crystal, space group, case, functional, ΔE_sub [eV]
cadmium mercury zinc telluride (Cd3HgZn2Te6), #6, "phosphorus atom occupying a tellurium lattice site (PTe) (next to 1 Cd and 3 Zn), 1 out of 12", MACE-MPA-0 (machine-learned potential), 0.96